Computed values

Task: estimate the PBEsol result for AuKRbBr₄ (Pmmm).
Answer: V/N 34.9 Å3/atom

Task: estimate the BEEF-vdW result for GaAlIn₂Se₆ (P1) (+0.75% uniaxial strain along [001]).
Answer: electron effective mass m* 0.17 m_e

Q: What does MS1 give for LiGdS₂ (R-3m) (on the lattice of GdInS2)?
A: The magnetization M is 1.75 Bohr magnetons per atom.

Task: estimate the PBEsol result for BaW2O6 (P-31m).
Answer: lowest zone-centre optic mode frequency (negative when imaginary) 67.17 1/cm, spectral reflectance at 589 nm 7.388 %, refractive index at 589 nm 1.746, optical extinction coefficient at a wavelength of 589 nm 0.016, refractive index at 193 nm 1.924 and optical extinction coefficient at a wavelength of 193 nm 0.777